{"formula": "gallium arsenide (GaAs)", "xc": "PBE+D3(BJ)", "calculated Eg [eV]": 0.5, "experiment": "band gap 1.4 eV (300 K)"}